Q: What does PBE0-D3(BJ) give for the gas-phase reaction CoF2 + H2 → CoHF + HF?
A: The imaginary frequency of the transition state (absolute value) is 664 cm^-1, the R(H-H) at the transition state, bond breaking is 1.129 Å, the Co-F distance of the breaking bond at the TS is 2.031 Å, the dTS(F-H), forming bond is 1.103 Å and the dTS(Co-H), forming bond is 1.688 Å.

Q: What does r²SCAN give for polar orthorhombic (Pca21) ZrO2 with Ce on 6.25% of the cation sites, with the dopants filling adjacent cation planes in turn, normal to the polar phase's c axis (stress-free, Zr30Ce2O64 cell, lowest unconstrained path found for polarization reversal in 32 formula units) (remark: not checked against measurements; its saddle is one of uniform reversal)?
A: The transition-state energy for polarization switching, relative to the initial polar state is 27.7 meV per formula unit.